## 1T-ZrTe2 in P-3m1, Ba substituting for Zr, 1 in 9
r²SCAN+rVV10 results
D(E) averaged from about 0.4 eV below to about 0.4 eV above E_F: 0.300 states/eV per atom

## Co11NiZn4C2 in I4mm
GGA-PBEsol results
ρ: 8.776 g cm⁻³
average nearest-neighbor distance ⟨d_NN⟩: 2.126 Å
unit-cell edge length a: 5.204 Å
cell length c: 13.87 Å
avg. NN distance (Ni): 1.882 Å
avg. NN distance (Co): 2.057 Å

## Hf6CuZn5 in Immm, (001) face, 6.9 Å film
r²SCAN+SOC results
remark: doubtful: it includes the strain energy of another functional's geometry
surface formation energy: 1.90 J m⁻²

## Ga2Se3 in C2/m, sheet, 1 layer
r²SCAN+D3(BJ) results
cleavage energy: 0.26 J m⁻²

## Cs2TeO2F4 in C2/m, (010) face, 6.3 Å film
HSE12s results
calculated minimum direct band gap: 5.688 eV

## CoNiSi in Pnma, (110) surface, 8.8 Å film
r²SCAN+rVV10 results
surface formation energy: 2.46 J m⁻²

## PdNb2S6 in C2/m, sheet, 1 layer
optB88-vdW results
D(E) averaged from about 0.2 eV below to about 0.2 eV above E_F: 0.171 states/eV per atom

## HfSnPtSe6, neutral hafnium on the tin site in a sheet, 36-atom cell
HSEsol results
IP: 6.29 eV